Within r2SCAN+rVV10, Hg(NO3)I (mercury(II) iodide nitrate) (space group No. 62) is found to have an O 2p electron count per atom (filled states) of 4.5 and a barycentre of the filled part of the O 2p band referenced to the valence band edge E_v of -3.12 eV.
Within r2SCAN, V2Ru3Ir (space group P2/m) is found to have a K_0 of 298 GPa.
Pt2MoGeSi2 (space group No. 26) was studied in r2SCAN, where its mean imaginary part of the interband dielectric function from 800 to 2500 nm equals 11.
Within r2SCAN, Sr2ZnRuO5 (space group Cmc21) is found to have a mean net atomic charge of Sr from Bader analysis of 1.59 e, a mean net atomic charge of Zn from Bader analysis of 1.24 e, a mean net atomic charge of Ru from Bader analysis of 1.71 e and a mean net atomic charge of O from Bader analysis of -1.23 e.